Cd3 Pd1 (space group No. 221), at the lattice parameters of PdAu₃; DFT (PBE); mean Fermi velocity: 11.98 10⁵ m/s; shear modulus (Hill average): 39.36 GPa; Young's modulus (Hill average): 108.5 GPa; elastic constant C11: 172.2 GPa; elastic constant C12: 135.9 GPa; elastic constant C44: 65.63 GPa
ordered TiSe₀.₅S₀.₅ (space group No. 44), (100) plane strained biaxially by -1.5%; r²SCAN+SOC; mean Fermi velocity: 2.581 10⁵ m/s